DFT results

MoP2 [C2/m], +2.4% uniaxial strain along [001] by PBEsol → density of states within about 0.2 eV of the Fermi level 0.217 states/eV per atom, energy relative to the unstrained cell 8.049 meV/atom, uniaxial stress, positive in tension 7.493 GPa
La5Ag4Al [P4/mmm, No. 123] by r2SCAN → formation energy -0.3 eV per atom
LiMg2AlSe4 [I-4, No. 82] by r2SCAN → bulk modulus 46 GPa
Ge2H6O2S [Cmcm], -1.5% uniaxial strain along [010] by rVV10 → volume 14 Å³ per atom